r²SCAN run on hexagonal YCu₃Ga₂ in P6₃/mmc, #194 finished: V/N = 16 Å3/atom
r2SCAN+rVV10 run on monoclinic In₂HfI₂Br₄ in C2/m, #12 finished: V_zz at the Br nucleus = 9.53 ×10²¹ V/m², bromine electric field gradient (EFG) asymmetry parameter = 0.25, Br NQCC (absolute value) = 71.2 MHz, highest zero-field quadrupole resonance frequency of the Br nuclei = 36.0 MHz